With r2SCAN+rVV10, we obtain for C12H8Cu3N14O6 (space group P-1) a distance to the convex hull of 440 meV atom⁻¹, a cohesive energy of 4.83 eV atom⁻¹ and a density ρ of 2.21 g/cm³.
With r2SCAN, we obtain for Ca3ScIn4 (space group P4/mmm) an imaginary dielectric function ε_2 (interband only) at 0.5 eV of 51, an imaginary dielectric function ε_2 (interband only) at 0.75 eV of 45, an imaginary dielectric function ε_2 (interband only) at 1 eV of 22, an imaginary dielectric function ε_2 (interband only) at 1.25 eV of 19, an imaginary dielectric function ε_2 (interband only) at 1.5 eV of 19 and an imaginary dielectric function ε_2 (interband only) at 2 eV of 17.
Calculations on LaCuSi3 (space group I4mm) with r2SCAN yield a reflectivity (450 nm) of 60 %, a reflectivity (550 nm) of 62 %, a reflectivity (633 nm) of 62 % and a reflectivity (650 nm) of 62 %.
Calculations on Ba2SrO3 (space group Fddd) with r2SCAN yield a shear modulus of 42.4 GPa, a tensile modulus of 108 GPa, a Poisson's ratio of 0.27, a density ρ of 5.71 g/cm³, an incompressibility K of 79.7 GPa and an A_U of 0.04.
With r2SCAN, we obtain for SrAgP3O9 (space group P-1) a mean Bader basin volume V_Bader of Ag of 18.8 Å³, a mean Bader basin volume V_Bader of Sr of 16.4 Å³, a mean Bader basin volume V_Bader of P of 2.9 Å³ and a mean Bader basin volume V_Bader of O of 16.0 Å³.
With r2SCAN, we obtain for Ca2NiSi2 (space group C2/m) a compression modulus of 61 GPa.
With r2SCAN, we obtain for Y4Al3 (space group P6/mmm) a ΔH_f of -0.3 eV atom⁻¹.
With r2SCAN+rVV10, we obtain for CsTl2ZrBr8 (space group P2/m) a minimum zirconium–bromine bond distance d_min of 2.62 Å, a distance between nearest bromine atoms of 2.93 Å, a minimum thallium–bromine bond distance d_min of 3.21 Å and a minimum cesium–bromine bond distance d_min of 3.77 Å.
Calculations on ZnMn4N3 (space group P6_3/mmc) with r2SCAN yield a bare plasma frequency ω_pl of 2.46 eV, a Fermi velocity v_F (rms) of 2.94 ×10⁵ m/s, a ρλ of 26.2 ×10⁻¹⁶ Ω m², a lowest plasma frequency ω_p of 1.83 eV, an ω_p,max of 2.72 eV and a resistivity × MFP along the best axis of 22.2 ×10⁻¹⁶ Ω m².
Calculations on CoPt7 (space group Fm-3m) with r2SCAN yield a mean Bader basin volume V_Bader of Co of 10.0 Å³ and a mean Bader basin volume V_Bader of Pt of 15.7 Å³.
With r2SCAN, we obtain for trinickel diarsenide (space group Ibam) an electric field gradient (EFG) V_zz at arsenic nuclei of 6.28 ×10²¹ V/m², a η of the EFG at As of 0.19, an As quadrupolar coupling constant C_Q (absolute value) of 47.2 MHz and a highest As NQR frequency of 23.7 MHz.
Calculations on Nb2Ru5AlSi2 (space group P4/mbm) with r2SCAN yield an ε′(633 nm) of 9.0 and an ε_2 at 633 nm of 25.
With r2SCAN, we obtain for Hf4AuC2Bi (space group P-6m2) a hyperbolic spectral bandwidth Δ(ħω) of 0.00 eV and an average imaginary part of the interband relative permittivity (800–2500 nm) of 44.
Calculations on Ca2In3Si2 (space group C2/m) with r2SCAN (remark: metallic, and in good metals electrons carry most of the heat) yield a Pugh's ductility index (B/G) of 1.68, a longitudinal sound velocity of 4.28 km/s, a transverse speed of sound of 2.46 km/s, an average speed of sound of 2.74 km/s, a Debye temp. of 284 K and a minimum lattice thermal conductivity of 0.62 W/m·K.
Calculations on BaCaAu (space group Pbca) with r2SCAN yield a mean Bader charge on barium atoms of 0.99 e, a mean Bader charge on calcium atoms of 1.21 e and a mean Bader charge on gold atoms of -2.19 e.
With r2SCAN, we obtain for NiPt3Zn4 (space group I4/mmm) (remark: metallic, and in good metals electrons carry most of the heat) a Pugh's ductility index (B/G) of 2.76, a longitudinal sound velocity of 4.50 km/s, a transverse speed of sound of 2.23 km/s, an average speed of sound of 2.50 km/s, a Debye temp. of 312 K and a minimum lattice thermal conductivity of 0.87 W/m·K.
Calculations on BaNi12B6 (space group R-3m) with r2SCAN yield an imaginary dielectric function ε_2 (interband only) at 0.5 eV of 79, an imaginary dielectric function ε_2 (interband only) at 0.75 eV of 53, an imaginary dielectric function ε_2 (interband only) at 1 eV of 43, an imaginary dielectric function ε_2 (interband only) at 1.25 eV of 28, an imaginary dielectric function ε_2 (interband only) at 1.5 eV of 25 and an imaginary dielectric function ε_2 (interband only) at 2 eV of 16.
Calculations on Ni2MnBr6 (space group C2/m) with r2SCAN+U+rVV10 shifted to the HSE06 gap yield a static refractive index n(0) of 2.03, an electronic contribution to the dielectric constant of 4.13, a n(589 nm) of 2.10, a long-wavelength Δn of 0.073, an optical anisotropy Δn (589 nm) of 0.088 and a V-number of 20.
With r2SCAN+U+rVV10, we obtain for CeVCl6 (space group C2/m) a theoretical band gap of the insulating spin channel of 3.62 eV.
With r2SCAN, we obtain for Mg2RuH6 (space group Fm-3m) a m_e* (DOS) of 2.4 m0, an effective density of states for electrons at room temperature of 9.1e+19 cm^-3, a CB1–CB2 separation of 2.39 eV, an effective mass of a hole (m*_h) of 8.7 m0, a valence band DOS mass of 37 m0 and an effective DOS N_v (T = 300 K) of 5.7e+21 cm^-3.
With r2SCAN, we obtain for Fe6Co2N (space group I4/mmm) a ΔH_f of -0.1 eV atom⁻¹.
With r2SCAN shifted to the HSE06 gap, we obtain for La3O4At (space group P4/mmm) a lowest photon energy with direct absorption coefficient α_dir ≥ 1 μm⁻¹ of 4.17 eV, a theoretical absorption onset relative to the band gap of 0.33 eV, a lowest photon energy with direct absorption coefficient α_dir ≥ 10 μm⁻¹ of 4.97 eV, an α_dir(589 nm) of 0.00 per μm and an ideal solar cell efficiency for a 0.5 μm thick absorber with direct absorption only of 0.0 %.
With r2SCAN+U+rVV10, we obtain for TlMnSnBr6 (space group P312) a magnetic moment of 0.0 μB per atom.
With r2SCAN, we obtain for LaY4Sc (space group C2/m) a PDOS(E_F) of lanthanum 5d orbitals per eV per atom of La of 1.09, a PDOS(E_F) of lanthanum 4f orbitals per eV per atom of La of 0.11, a PDOS(E_F) of yttrium 4d orbitals per eV per atom of Y of 1.01 and a PDOS(E_F) of scandium 3d orbitals per eV per atom of Sc of 0.86.